According to HSE06 hybrid DFT, ordered Hg0.25Zn0.75S0.625Se0.375 (space group P3m1, No. 156) has a calculated direct band gap of 0.883 eV and a reciprocal of the direction-averaged inverse hole effective mass of 0.356 mₑ.

At the r2SCAN meta-GGA level, ordered Ba0.5Ca0.5AgAs (space group C2/m, No. 12) shows a cell volume per atom of 24.9 A^3/atom.

According to WC, LiHg2BSe4 (space group I-4) (+1.5% biaxial strain in the (001) plane) has a strain energy of 1.782 meV atom⁻¹ and a mean in-plane stress (negative in compression) of 0.889 GPa.

At the WC level, Sc2C (space group P-3m1) (+1% biaxial strain in the (0001) plane) shows a density of electronic states g(E) within roughly 0.2 eV on either side of the Fermi level of 0.955 states/eV per atom, a mean magnitude of the group velocity on the Fermi surface of 2.080 10⁵ m/s, a strain energy of 2.742 meV atom⁻¹ and a mean in-plane stress (negative in compression) of 2.391 GPa.

According to r2SCAN meta-GGA, CmPd2 (space group Fd-3m) (remark: not the ground state) has a lowest Γ-point phonon frequency excluding acoustic modes (imaginary reported as negative) of 15.15 1/cm.

According to HSE06 hybrid DFT, MgSm2Y (space group P4mm, No. 99) has a S-wave velocity of the polycrystalline material of 1.830 km/s and a θ_D from the mean sound velocity of 179.1 K.

At the DFT (PBEsol) level, HgPb2I2Cl2 (space group Cm, No. 8) shows a S-wave velocity of the polycrystalline material of 0.955 km/s and a θ_D from the mean sound velocity of 95.29 K.

At the PET-OMat-S (machine-learned potential) level, ordered Sn0.5Si0.125Ge0.375 (space group R3m, No. 160) shows a cell volume per atom of 29.6 A^3/atom.

At the r²SCANh level, ordered In0.25Ga0.75P0.25As0.75 (space group R3m, No. 160) (uniaxial [1-100] strain of +1%) shows a calculated direct band gap of 0.946 eV, a strain energy of 0.831 meV atom⁻¹ and a stress along the uniaxial loading direction (positive for tension) of 1.139 GPa.

According to PET-OMat-S (machine-learned potential), AuNi2Sn (space group P4/mmm) has an elastic modulus C44 of 70.58 GPa, an isotropic Poisson ratio (VRH) of 0.367, a polycrystalline longitudinal elastic wave velocity v_l of 4.077 km/s, a S-wave velocity of the polycrystalline material of 1.869 km/s and a θ_D from the mean sound velocity of 255.1 K.

According to CHGNet 0.3.0 (machine-learned potential), ordered In0.75Al0.25P0.5As0.5 (space group P3m1, No. 156) has a cell volume per atom of 26.0 A^3/atom.

According to r2SCAN meta-GGA, ordered Ba0.5Sr1.5Zn (space group P4mm, No. 99) (uniaxial [001] strain of -1%) has an a of 4.003 Å, a lattice parameter c of 14.46 Å, a mass density of 3.806 g/cm^3, an avg. NN distance r_NN of 3.383 Å, a shortest Sr nearest-neighbour distance of 3.345 Å and a longest Sr bond length in the first coordination shell of 4.398 Å.

According to HSE06 hybrid DFT, CaRu2GeAs (space group I4mm, No. 107) has a density of electronic states g(E) within roughly 0.2 eV on either side of the Fermi level of 0.376 states/eV per atom, a shear modulus (VRH average) of 69.20 GPa, an aggregate Young's modulus Y (VRH) of 173.7 GPa, an elastic modulus C11 of 251.0 GPa, an elastic modulus C12 of 74.46 GPa and an elastic modulus C13 of 67.17 GPa.

At the PET-OMAD-S (machine-learned potential) level, NaTlO2 (space group R3m) shows an elastic modulus C11 of 153.6 GPa, an elastic modulus C12 of 64.85 GPa, an elastic modulus C13 of 27.90 GPa, an elastic modulus C33 of 146.3 GPa and an elastic modulus C44 of -4.07 GPa.

According to r2SCAN meta-GGA, PtPd2Si4 (space group R-3m, No. 166) (pressure: 3 GPa) has an a of 3.780 Å, a lattice parameter c of 26.39 Å, a mass density of 7.935 g/cm^3, an avg. NN distance r_NN of 2.452 Å and an average of the 8 shortest interatomic distances from the Pd site of 2.530 Å.

According to r2SCAN meta-GGA, MgGa2GeN4 (space group I-42m, No. 121) (uniaxial [001] strain of -1.5%) has a lowest Γ-point phonon frequency excluding acoustic modes (imaginary reported as negative) of 208.3 1/cm.